Calculated properties

When Be1 Cu4 Ge2 Se6 Te2 Zn1 (Pm, monoclinic) is calculated with PET-MAD-S 1.6 (machine-learned potential), the volume per atom is 22.4 A^3/atom.

When WO$_{3}$ (tungsten oxide) (P-42$_{1}$m, tetragonal) is calculated with HSE06, the calculated largest spacing between adjacent energy levels near the Fermi level is 2.378 eV and the calculated energy gap between occupied and unoccupied states is 2.378 eV. As measured, WO3 (P21/c) has a band gap of 2.6 eV.